Calculated properties

| compound | case | theory | remark | result |
|---|---|---|---|---|
| amorphous gallium zinc oxide with an atomic Ga:Zn ratio of 1:5 | O atom (of a hydroxyl; neighbours Zn at 1.99 Å (which has 4 O), Zn at 2.09 Å (4 O), Zn at 2.10 Å (4 O); H at 0.968 Å; 0.97 Å from the defect) at interstitial H (charge +1; as a hydroxyl; nearest metals Zn at 2.4 Å, Zn at 2.6 Å, Zn at 2.6 Å, Zn at 3.0 Å and Ga at 3.0 Å) | r2SCAN with half a core hole | such values missed their lab check; a learned potential made the glass | O K-edge XANES onset shift (same atom, with defect minus without) 2.57 eV; change in oxygen K-edge X-ray absorption centroid energy from that of the same atom without the defect 1.21 eV |
| amorphous indium gallium oxide with an atomic In:Ga ratio of 2:1 | O atom (of a hydroxyl; neighbours In at 2.11 Å (which has 5 O), In at 2.25 Å (5 O), In at 2.31 Å (6 O); H at 0.989 Å; 0.99 Å from the defect) at interstitial H (charge +1; as a hydroxyl; nearest metals In at 2.5 Å, In at 2.6 Å, Ga at 2.6 Å, In at 2.6 Å and In at 2.7 Å) | r2SCAN with half a core hole | such values missed their lab check; a learned potential made the glass | O K-edge XANES onset shift (same atom, with defect minus without) 2.16 eV; change in oxygen K-edge X-ray absorption centroid energy from that of the same atom without the defect 1.25 eV |
| amorphous indium zinc oxide with an atomic In:Zn ratio of 5:1 | O atom (neighbours Zn at 2.06 Å (which has 4 O), In at 2.17 Å (5 O), In at 2.22 Å (6 O), In at 2.33 Å (5 O); 2.49 Å from the defect) at an O vacancy (charge 0; the missing O was bonded to 3 In and 1 Zn; nearest metals In at 2.1 Å, Zn at 2.1 Å, In at 2.1 Å, In at 2.4 Å and In at 3.8 Å) | r2SCAN with a full core hole | such values missed their lab check; a learned potential made the glass; it may ionize in a larger cell | O K-edge XANES onset shift (same atom, with defect minus without) -0.19 eV; change in oxygen K-edge X-ray absorption centroid energy from that of the same atom without the defect -0.41 eV |
| non-crystalline InGaZnO4 | O atom (neighbours Ga at 1.85 Å (which has 4 O), Ga at 1.98 Å (5 O), In at 2.25 Å (5 O); 2.39 Å from the defect) at an O vacancy (charge +2; the missing O was bonded to 2 Ga and 1 Zn; nearest metals Zn at 2.1 Å, Ga at 2.4 Å, Zn at 2.9 Å, Ga at 2.9 Å and In at 3.1 Å) | r2SCAN with half a core hole | such values missed their lab check; a learned potential made the glass | O K-edge XANES onset shift (same atom, with defect minus without) -0.14 eV; change in oxygen K-edge X-ray absorption centroid energy from that of the same atom without the defect -0.66 eV |
| amorphous indium gallium oxide with an atomic In:Ga ratio of 1:1 | O atom (neighbours Ga at 2.01 Å (which has 4 O), In at 2.17 Å (5 O), In at 2.19 Å (6 O), In at 2.22 Å (5 O); 1.63 Å from the defect) at an O vacancy (charge +2; the missing O was bonded to 4 In; nearest metals In at 2.1 Å, In at 2.2 Å, In at 2.2 Å, In at 2.2 Å and Ga at 3.4 Å) | r2SCAN with a full core hole | such values missed their lab check; a learned potential made the glass | O K-edge XANES onset shift (same atom, with defect minus without) 0.15 eV; change in oxygen K-edge X-ray absorption centroid energy from that of the same atom without the defect -0.24 eV |
| amorphous gallium zinc oxide with an atomic Ga:Zn ratio of 1:2 | O atom (neighbours Ga at 1.84 Å (which has 4 O), Zn at 1.87 Å (4 O), Zn at 1.99 Å (4 O); 2.63 Å from the defect) at an O vacancy (charge +2; the missing O was bonded to 1 Ga and 2 Zn; nearest metals Zn at 2.1 Å, Ga at 2.5 Å, Zn at 2.5 Å, Ga at 2.6 Å and Ga at 3.7 Å) | LAK with a full core hole on r2SCAN geometries | such values missed their lab check; a learned potential made the glass | O K-edge XANES onset shift (same atom, with defect minus without) 0.06 eV; change in oxygen K-edge X-ray absorption centroid energy from that of the same atom without the defect -0.13 eV |
| amorphous indium gallium oxide with an atomic In:Ga ratio of 1:5 | O atom (of those within 4 Å) whose 1s level changes most at an O vacancy (charge 0) | LAK with a full core hole on r2SCAN geometries | such values missed their lab check; a learned potential made the glass; some sites include a lasting rearrangement of the glass | mean O K-edge threshold shift with respect to the defect-free structure at the same site, 4 sites bonded to 2 Ga -1.01 eV; mean O K-edge threshold shift with respect to the defect-free structure at the same site, 15 sites bonded to 3 Ga -0.27 eV; avg. O K-edge XAS ΔE_onset (11 sites bonded to 1 In + 2 Ga, ref. same atom without defect) -0.30 eV; mean O K-edge XAS centroid shift over 32 sites, relative to the same atom in the defect-free structure -0.02 eV; first-moment (centroid) shift ΔE of the O K-edge absorption versus the same atom in the defect-free host, lowest of 32 sites -0.67 eV; change in centroid energy of an atom's O K-edge absorption on introducing the defect, highest of 32 sites 0.45 eV |
| amorphous indium zinc oxide with an atomic In:Zn ratio of 2:1 | O atom (of a hydroxyl; neighbours In at 2.25 Å (which has 6 O), In at 2.29 Å (6 O), In at 2.30 Å (6 O); H at 0.983 Å; 0.98 Å from the defect) at interstitial H (charge +1; as a hydroxyl; nearest metals Zn at 2.4 Å, In at 2.5 Å, In at 2.6 Å, In at 2.7 Å and Zn at 2.8 Å) | r2SCAN with half a core hole | such values missed their lab check; a learned potential made the glass | O K-edge XANES onset shift (same atom, with defect minus without) 2.29 eV; change in oxygen K-edge X-ray absorption centroid energy from that of the same atom without the defect 1.33 eV |